First-principles data

With r²SCAN, we obtain for VSi15N32 (R-3) a formation energy of -0.58 eV per atom.
Calculations on the (10-2) face of MnVTe3 (P2_1/m) with r²SCAN+rVV10 yield a specific surface energy of 0.50 J/m^2.